Computed values

## hexagonal Yb3Ge5(10-10) surface (P-62m)
PET-MAD results
E_ads(NH3, molecular) (MLIP energies and geometries): -0.83 eV

## tetragonal Li2NiSnO4(1 0 0) surface (I-4m2)
PET-MAD results
E_ads(NH3, molecular) (MLIP energies and geometries): -0.92 eV

## monoclinic Mo6Fe3NiN2(1 0 0) surface (P21)
PET-MAD results
E_ads(NH3, molecular) (MLIP energies and geometries): -1.23 eV

## CaYNi2Ge2 (P-3m1), (0001) surface
PET-MAD results
E_ads(NH3, molecular) (MLIP energies and geometries): -0.64 eV